Calculated properties

Antisite As on the Ga sublattice paired with interstitial H in zinc-blende GaAs (space group #216) (charge 0, spin 1/2, about C3v symmetry, nucleus: As with 3 Ga at 2.45 to 2.46 Å and 1 As at 2.52 Å, with the most spin, mean of 3 alike) was studied in DD-PBE0 on HSE06 geometries (remark: this charge is never the stable one; the isotropic part lacks core polarization), where its isotropic part of the ⁷⁵As hyperfine interaction equals 110 MHz and its axial hyperfine interaction parameter b for ⁷⁵As (where A∥ = a + 2b) equals 57.8 MHz.

Substitutional As on the N site paired with substitutional Mn on the Ga site in wurtzite GaN (space group #186) (charge 0, spin 2, about C3v symmetry, nucleus: As with 3 Ga at 2.30 Å and 1 Mn at 2.31 Å, part of the defect, 2.31 Å from the atom with the most spin) was studied in r²SCAN on HSE06 geometries (remark: the isotropic part lacks core polarization; in a test radical the isotropic part was over 25% off the all-electron value), where its isotropic part of the ⁷⁵As hyperfine interaction equals -42.7 MHz and its axial hyperfine interaction parameter b for ⁷⁵As (where A∥ = a + 2b) equals -16.5 MHz.